Simulation summary

tetragonal Ti3S (space group #82) by r2SCAN -> density of electronic states at εF 0.83 per eV per atom
HfTi2Ni2Pd2As4 (space group Pm) by r2SCAN -> density of electronic states at εF 0.14 per eV per atom
orthorhombic KHg2 (space group #74) by r2SCAN -> density of electronic states at εF 0.54 per eV per atom
SrPt2Au10 (space group Fmmm) by r2SCAN -> density of electronic states at εF 0.27 per eV per atom
tetragonal ScZr2AlN (space group #123) by r2SCAN -> density of electronic states at εF 0.63 per eV per atom
tetragonal CaNiRhAs2 (space group #119) by r2SCAN -> density of electronic states at εF 0.75 per eV per atom
rhombohedral Mg2Cu3Al2 (space group #166) by r2SCAN -> density of electronic states at εF 0.25 per eV per atom
trigonal BaSc2S3 (space group #164) by r2SCAN -> density of electronic states at εF 0.45 per eV per atom